1. NbSi2 (P6222), randomly placed Si vacancies, 3.2 per 100 lattice sites, or 5% of the Si sites: GGA-PBEsol typical nearest-neighbour Nb–Nb separation 3.22 Å, typical separation of Nb from its nearest Si neighbour 2.60 Å, typical nearest-neighbour Si–Si separation 2.56 Å